BEEF-vdW predicts that a (010) film of Ag2Cu2TeO6 (about 9 Å thick (on the ordered crystal's own axes), with Zn for the outermost Cu) has an EA of 4.53 eV.
HISS+SOC gives the (010) surface of Be2HgZnSe4 (Cm) (3.9 Å film) an EA of 3.12 eV.